Computed values

Within r2SCAN+rVV10 on rescaled r2SCAN geometries, the bound O–vacancy pair, with the vacancy on the Nb site, in niobium subnitride in No. 162 (O coordination: 5 Nb + 2 N) (remark: not checked against measurements) is found to have an interstitial O–vacancy binding energy without zero-point correction (positive = attractive) of 1.17 eV and a vacancy trap binding energy for the oxygen interstitial (attraction positive, r2SCAN ZPVE included) of 1.17 eV.